Calculations on GaNb3 (Pm-3m, no. 221) (constrained to the Nb3Si lattice) with PET-OMAD-S (machine-learned potential) yield an elastic constant C11 of 134.7 GPa, an elastic constant C12 of 179.7 GPa and an elastic constant C44 of 90.68 GPa.